DFT results

formula	space group	system	theory	result
Mn₁₅Ba₁₄GeO₃₅	F23	-	r2SCAN+U	calculated electronic band gap 1.1 eV
Rh2As	Pnma	compare: structure	RPBE	V_RPBE 14.93 Å^3/atom; RPBE enthalpy of formation ΔH_f at 0 K -0.338 eV atom⁻¹
Be₂Ir₂Gd	I4/mmm	-	DFT (r2SCAN)	shear modulus G 63.1 GPa; E 160 GPa
Sn₃ZnS₄	R3m	-	r2SCAN+rVV10	cell volume per atom 26 Å^3/atom